crystal; case; functional; remark; result
vacuum-separated HfO₂ (011) slab containing 5 cation planes and constructed from the antipolar orthorhombic structure (space group Pbca); indices defined for lattice constants 10.0, 5.2, 5.0 Å, nothing adsorbed; r²SCAN+rVV10; "the same calculation in HSE06 missed its lab check; it may have no barrier to the lower form; only metastable; the k-mesh can miss a band edge"; average bulk-referenced IP of the two surfaces 6.99 eV
gaseous Rh(iPr-amd); name: (N,N'-diisopropylacetamidinato)rhodium; PBE0-D3(BJ)//ωB97X-D3(BJ); "not checked against measurements; a ground state's spin is unsure"; "ionization energy without geometry relaxation 6.15 eV; adiabatic ionisation potential (AIP) 5.96 eV; EA_ad 0.45 eV; VDE (anion) 0.60 eV"
vacuum-separated Hf₀.₅Zr₀.₅O₂ (100) slab containing 2 cation planes and constructed from the non-centrosymmetric orthorhombic structure (space group Pca2_1); polar axis ∥ c, alternating Hf/Zr planes, relaxed in-plane cell, as-cut areas, clean, +/− faces from as-cut P; r²SCAN on r²SCAN+rVV10 geometries; "not checked against measurements; the film left that phase as it relaxed, and what it became depends on the search"; "slab energy in excess of the bulk crystal divided by the total area of both surfaces 0.827 J/m²; E − E(bulk monoclinic P21/c) 713.0 meV per cation; electron potential energy in vacuum outside the positive polar surface minus that outside the negative one 0.00 eV"
gas-phase reaction ZrCp(OH)3 → ZrCp(OH)2 + OH; -; ωB97M-V//PBE0-D3(BJ); not checked against measurements; "BDE_298 489.5 kJ mol⁻¹; free energy change ΔG for the reaction at 298 K, 1 bar 453 kJ mol⁻¹; free energy change ΔG for the reaction at 500 K, 1 bar 429 kJ mol⁻¹; free energy change ΔG for the reaction at 700 K, 1 bar 405 kJ mol⁻¹"